r2SCAN+rVV10 run on a 6-atom Zn cluster on Cu(100), lowest flat-lying form finished: shortest Zn-Zn distance within the cluster = 2.56 Å, shortest distance to a surface Cu atom = 2.43 Å, net Bader charge on the cluster = 0.60 e, net Hirshfeld spin moment on the cluster = 0.0 μB, adhesion energy against the free cluster frozen in this shape (positive if bound) = 10.57 eV